Calculated properties

Crystal	Symmetry	System	Functional	Result
Pd2CaSrO6	Amm2	-2.4% uniaxial deformation along [010]	r2SCAN meta-GGA	hole mass (harmonic mean over directions) 2.115 m_e; energy relative to the unstrained cell 6.322 meV/atom; uniaxial stress, positive in tension -6.910 GPa
CaSrS2O8	R-3	-1.6% uniaxial deformation along [0001]	WC	calculated smallest direct gap 6.218 eV
VW3Se6Te2	P-6m2	-	r2SCAN+D3(BJ)+SOC	largest spin moment on one atom 1.036 μB; largest orbital moment on one atom, in size 0.015 μB
VTi3C2P2	P-6m2	P-6m2 ordered phase, 15% dissimilar pairs	PET-OMat-S (machine-learned potential)	formation energy -0.96 eV/atom